Simulation summary

Within PBEsol, Sc2Zr2Se3S3 (space group Pm) is found to have an E_form of -1.65 eV/atom.
Within r2SCAN, SrGe3Te4 (space group Pm) is found to have an E_form of -0.49 eV/atom.
AgBaCoH6 (space group F-43m) was studied in PBEsol, where its E_form equals -0.21 eV/atom.
Within N12, ordered Ta0.5Nb0.5B2 (space group Cmmm) (remark: doubtful: it includes the strain energy of another functional's geometry) is found to have an E_form of -0.89 eV/atom.